DFT results

Within DFT-r2SCAN, ZnLi (Pm-3m) is found to have a density of states within about 0.2 eV of the Fermi level of 0.290 states/eV per atom, a mean Fermi velocity of 11.21 10⁵ m/s, a shear modulus (Hill average) of 18.33 GPa, a Young's modulus (Hill average) of 47.46 GPa, an elastic constant C11 of 41.52 GPa and an elastic constant C12 of 37.09 GPa.
A free-standing 2D crystal of MoReS4 was studied in DFT-PBEsol, where its density of states within about 0.2 eV of the Fermi level equals 0.499 states/eV per atom.